{"compound": "OH adsorbed on Si(100)-(2×1), with one OH and one H on each dimer, and every OH on the same side of the row", "system": "coverage 0.85 per nm², reacted: its O on 2 Si, inserted into a surface bond, and in the surface 1 Si-Si bond opened", "method": "r2SCAN+rVV10", "remark": "not checked against measurements; electrons probably enter the slab's conduction band, so it's sensitive to the cell and method; other products may be lower", "reactive adsorption energy relative to the gas-phase molecule (negative = exothermic) [eV]": -2.83}
{"compound": "CF/α-quartz SiO2(0001), geminal silanol density 9.7 nm⁻²", "system": "coverage 0.70 per nm², reacted: CHOF (with OH from the surface, on Si)", "method": "rev-vdW-DF2//r2SCAN+rVV10", "remark": "the same calculation in r2SCAN+rVV10 missed its lab check; other products may be lower", "reactive adsorption energy relative to the gas-phase molecule (negative = exothermic) [eV]": -1.79}
{"compound": "SiH4 on hydroxylated wz-ZnO(0001) with 5.6 nm⁻² bridging OH", "system": "coverage 0.92 per nm², reacted: split into SiH3 (on O) and H (on Zn), 1 Si-H bond opened", "method": "RPBE-D3//r2SCAN+rVV10", "remark": "not checked against measurements; the slab has an unscreened polarization field; other products may be lower", "reactive adsorption energy relative to the gas-phase molecule (negative = exothermic) [eV]": -1.47}
{"compound": "tricarbonyl(2,3-dimethylbutadiene)ruthenium adsorbed on Ru(0001), with a quarter layer of O in hcp hollows (2×2)", "system": "coverage 0.99 per nm², reacted: split into RuC8H10O2 (on Ru) and CO (on Ru), 1 Ru-C bond opened", "method": "rev-vdW-DF2", "remark": "not checked against measurements; other products may be lower", "reactive adsorption energy relative to the gas-phase molecule (negative = exothermic) [eV]": -3.31}
{"compound": "SiH4 adsorbed on bare monoclinic HfO2(-111)", "system": "coverage 0.76 per nm², reacted: split into SiH3 (on O) and H (on Hf), 1 Si-H bond opened", "method": "RPBE-D3//r2SCAN+rVV10", "remark": "not checked against measurements; other products may be lower", "reactive adsorption energy relative to the gas-phase molecule (negative = exothermic) [eV]": -0.53}
{"compound": "O2 on 2×1-reconstructed Si0.5Ge0.5(100) with both atoms of each dimer capped by one H", "system": "coverage 0.82 per nm², reacted: 2 of its O on 1 Si, inserted into a surface bond, and in the surface 1 Si-Si bond opened", "method": "rev-vdW-DF2//r2SCAN+rVV10", "remark": "not checked against measurements; one random arrangement of the alloy; other products may be lower", "reactive adsorption energy relative to the gas-phase molecule (negative = exothermic) [eV]": -2.13}
{"compound": "HF adsorbed on a bare amorphous Al2O3 slab", "system": "coverage 0.90 per nm², reacted: split into F (on Al) and H (on O), 1 F-H bond opened", "method": "HSE06-D3//r2SCAN+rVV10", "remark": "not checked against measurements; one small patch, and a learned potential made the glass; other products may be lower", "reactive adsorption energy relative to the gas-phase molecule (negative = exothermic) [eV]": -2.52}
{"compound": "HfCl4 adsorbed on Ge(100)-(2×1), with one OH and one H on each dimer, and every OH on the same side of the row", "system": "coverage 0.78 per nm², reacted: split into HfOHCl3 (with OH from the surface, on O) and Cl (on Ge), 1 Hf-Cl bond opened", "method": "r2SCAN+rVV10", "remark": "not checked against measurements; other products may be lower", "reactive adsorption energy relative to the gas-phase molecule (negative = exothermic) [eV]": -1.74}
{"compound": "Si2H6 adsorbed on bare θ-TaN(0001), ending in Ta", "system": "coverage 1.12 per nm², reacted: split into 2 × SiH3 (on Ta), 1 Si-Si bond opened", "method": "rev-vdW-DF2", "remark": "the same calculation in r2SCAN+rVV10 missed its lab check; the surface is metastable, as it has a lower form; other products may be lower", "reactive adsorption energy relative to the gas-phase molecule (negative = exothermic) [eV]": -5.33}